DFT results

With PBEsol (partly with r2SCAN force constants) + T-matrix, we obtain for W on Al's site in α-Al2O3 in R-3c (charge +3) (remark: not checked against measurements; the defect's scattering is probably a little low; a weak resonance can come from the cell's size) a resonant phonon-scattering frequency of 3.3 THz.
Calculations on an Ru(0001)/a-TiN/Ru(0001) sandwich with a roughly 15 Å melt-quenched TiN layer between hcp Ru electrodes (most stable of 3 small samples, stacking sequence given bottom to top, close-packed rows aligned) with r2SCAN meta-GGA (remark: a learned potential made the glass) yield a net Bader charge per area of the lower Ru of -0.5 e/nm², a net Bader charge per area of the TiN of 3.3 e/nm² and a net Bader charge per area of the upper Ru of -2.8 e/nm².
With r2SCAN meta-GGA, we obtain for an In atom (bonded to 6 O; 2.76 Å from the defect) at interstitial H (charge +1; as a hydroxyl; nearest metals Zn at 2.4 Å, In at 2.6 Å, Ga at 2.6 Å, In at 2.8 Å and In at 3.1 Å) in amorphous indium gallium zinc oxide with an atomic ratio of In:Ga:Zn = 5:1:3 (remark: not checked against measurements; a learned potential made the glass; without the cell's charged background, about 0.2 eV higher per unit of positive charge; with the core hole its sign may differ) an initial-state In 1s binding-energy shift (relative to its element's mean in the defect-free film) of -0.01 eV and an initial-state In 1s binding-energy shift (relative to the same atom without the defect) of 0.17 eV.
Calculations on YNi4Si in Cmmm (DFT-r2SCAN optimised structure, c0 < a0 < b0) with DFT (PBEsol) yield a mean Fermi velocity of 4.27 ×10⁵ m/s.
Calculations on HCOO on Mo(321) (surface cell area 1.11 nm²) with optB88-vdW//rev-vdW-DF2 yield a mean formation energy per adsorbate (10.8 per nm², against H2O(g), CH4(g) and H2(g)) of 0.51 eV and a mean formation energy per adsorbate (11.7 per nm², against H2O(g), CH4(g) and H2(g)) of 0.66 eV.
With r2SCAN meta-GGA, we obtain for an O atom (bonded to 4 In; to 4 In and 1 Zn without the defect; 2.63 Å from the defect) at an O vacancy holding two H (charge 0; as two H on metals; the missing O was bonded to 2 In and 1 Ga; nearest metals Ga at 1.9 Å, In at 2.0 Å, In at 2.5 Å, Zn at 3.1 Å and Ga at 3.4 Å) in InGaZnO4 quenched into the amorphous state at 3 K ps⁻¹ (remark: such values missed their lab check; a learned potential made the glass) a quadrupole coupling C_Q of ¹⁷O of 3.04 MHz and a field-gradient asymmetry η of 0.58.
Calculations on interstitial H in amorphous In-Ga-Zn-O with an In:Ga:Zn atomic ratio of 1:3:6 (sample-averaged) with HSE06 (relaxed in HSE06) (remark: a learned potential made the glass; not checked against measurements; the RPA puts such levels lower in energy) yield a transition level below conduction band (+1/-1, between each charge's most stable site, counting only the hydride at -1) of -0.48 eV.
With DFT (PBEsol), we obtain for polar Pca2₁ Hf0.5Zr0.5O2 containing Ca on 6.25% of cation sites together with compensating O-site vacancies on 3.12% of O sites ((001) film, in-plane biaxial strain +2%, a single quasi-random Hf15Zr15Ca2O62 configuration) (remark: not checked against measurements) a lattice constant a of 5.354 Å, a lattice constant b of 5.140 Å and a lattice constant c of 5.034 Å.